Ni$_4$Pt$_4$Mg (I4/mmm) | r2SCAN (remark: doubtful) | average volume per atom: 13 Å3/atom
(100)-oriented AgAuMg$_2$Ba surface (I4mm), thickness t = 6.7 Å | HSE06 | theoretical bandgap energy: 0.0 eV
CuAlSnSe4 (I-4), Br substituting for Se, 1 in 20 | DD-r²SCANH | theoretical largest energy gap near the Fermi level: 1.078 eV | theoretical energy gap between occupied and unoccupied states: 1.078 eV | total spin magnetic moment of the cell: 1 Bohr magnetons | largest local magnetic moment (spin contribution): 0.202 Bohr magnetons; vs measured: undoped CuAlSnSe4 (tetragonal): band gap 1.9 eV
(100)-oriented Ir$_2$Hf$_2$Ca surface (I4/mmm), thickness t = 6.6 Å | r2SCAN | work function Φ: 3.7 eV
Ga$_3$Co$_2$V (P4/mmm), Si dopant on a Ga site (Si$_{Ga}$) (13-fold site), 1 in every 12 substituted | r2SCAN | substitutional energy: -0.6 eV
FeCo$_2$Si (Fm$\bar{3}$m), Pd dopant on a Si site (Pd$_{Si}$), 1 in every 8 substituted | PBEsol | total spin magnetic moment of the cell: 41.53 Bohr magnetons | largest local magnetic moment (spin contribution): 2.741 Bohr magnetons
Mn$_2$PAs (Pmn2$_1$) | MACE-MPA-0 (machine-learned potential) | ΔH$_f$: -0.5 eV per atom
ZnTe (P6$_4$22), Cr dopant on a Zn site (Cr$_{Zn}$), 1 in every 12 substituted | PBEsol | total spin magnetic moment of the cell: 4 Bohr magnetons | largest local magnetic moment (spin contribution): 3.665 Bohr magnetons
Cd4ZnSeTe4 (I-4m2), (100) surface, 6.7 Å film | PBEsol | electron affinity χ: 3.9 eV
(110)-oriented Cs$_3$BAs$_2$ surface (C2/c), thickness t = 20.2 Å | EV93 | electron affinity χ: 1.4 eV
Rb2ZnGe (Cmcm), (010) surface, 19.6 Å film | HSE03 | theoretical bandgap energy: 0.0 eV
Zr$_2$HfN$_3$ (P2$_1$/m) | MACE-MPA-0 (machine-learned potential) | ΔH$_f$: -1.8 eV per atom
MgScPd4Ga2 (P4/mmm) | r2SCAN | lattice constant a: 4.472 Å | lattice parameter c: 6.169 Å
PtPdTc2O8 (P-1) | revTPSS | DOS near E$_F$ (about ±0.4 eV): 0.568 states/eV per atom
Mg2In9Ga (P4/mmm), Sn substituting for In (site 1 of 4), 5.56% Sn | r²SCAN+SOC | DOS near E$_F$ (about ±0.4 eV): 0.405 states/eV per atom
NaLiSeO4 (I-4) | PBEsol | theoretical E$_g$^dir: 4.210 eV
stannite CdCu$_2$GeSe$_4$ (I$\bar{4}$2m), In dopant on a Cu site (In$_{Cu}$), 1 in every 8 substituted | PBEsol | substitutional energy: 0.7 eV
(11$\bar{2}$0)-oriented ZnPdF$_6$ surface (R$\bar{3}$), thickness t = 7.5 Å | r²SCAN+D3(BJ) | theoretical bandgap energy: 0.7 eV
In$_2$Ga$_6$As$_6$BiP (Pm) | r2SCAN | ρ: 5.578 g cm⁻³ | mean distance to the closest neighbouring atom: 2.479 Å | lattice constant a: 7.152 Å | unit cell dimension b: 4.111 Å | lattice parameter c: 13.75 Å | β angle of the conventional unit cell: 99.93 °
KAuTe (P63/mmc), Pb substituting for Au, 5.56% Pb | MS0 | theoretical energy gap between occupied and unoccupied states: 0.000 eV
ZnRh$_2$B (P2$_1$/m) | PBEsol | DOS near E$_F$ (about ±0.4 eV): 0.378 states/eV per atom
Co$_3$SrGe$_2$ (P6/mmm), Al dopant on a Ge site (Al$_{Ge}$), 1 in every 12 substituted | PBEsol | DOS near E$_F$ (about ±0.4 eV): 1.039 states/eV per atom
LaLu3O4Bi4S8 (I4mm) | SevenNet-0+D3(BJ) (machine-learned potential) | Hill shear modulus: 22.13 GPa | Hill-averaged Young's modulus: 60.71 GPa | maximum zone-centre vibrational frequency of the computational cell: 589.6 1/cm | LuOBiS$_2$–LaOBiS$_2$ mixing energy (P4/nmm endmembers as reference): 8.359 meV/atom | isotropic Poisson ratio (VRH): 0.372
Sn$_4$TiSe$_{10}$ (C2/m), 2D sheet, 2 layers thick | r2SCAN | valence band maximum below the vacuum level: 6.0 eV
Zn$_4$PdPt$_2$ (I4/mmm), neutral Zn-on-Pt antisite defect (Zn$_{Pt}$), 28-atom cell, chemical potentials of the pure elements | vdW-DF-cx (remark: doubtful: it includes the strain energy of another functional's geometry) | defect formation energy: 1.3 eV
AlMn (Pm$\bar{3}$m), Zn dopant on an Al site (Zn$_{Al}$), 1 in every 16 substituted | r2SCAN | lattice constant a: 3.031 Å | average distance from the dopant site to its 8 nearest neighbors: 2.627 Å | lattice volume change on a per-atom basis: 0.026 %
(11$\bar{2}$0)-oriented VMnInF$_6$ surface (P312), thickness t = 11.0 Å | r²SCAN+rVV10 | largest local magnetic moment (spin contribution): 4.409 Bohr magnetons
(100)-oriented Ag$_2$TeS surface (Cmc2$_1$), thickness t = 8.9 Å | HSE06 | electron affinity χ: 3.8 eV
CuLaCaTe$_3$ (P2$_1$/m) | HSE06 | theoretical E$_g$^dir: 1.138 eV
Al$_3$Ga$_2$Zr, slab cut parallel to the (001) plane, thickness ≈ 12 Å, indices referred to the ordered cell, Ge substituted for the outermost Al | r2SCAN | work function Φ: 4.2 eV
Co$_3$Mn$_2$Ge (P$\bar{3}$m1) | PET-OMat-S (machine-learned potential) | frequency of the lowest Γ-point optical mode (negative values denote imaginary frequencies): 100.1 1/cm
InY$_4$Se$_3$ (I4/mmm), S dopant on a Se site (S$_{Se}$) (site 2 of 2), 1 in every 15 substituted | TASK | DOS near E$_F$ (about ±0.4 eV): 0.254 states/eV per atom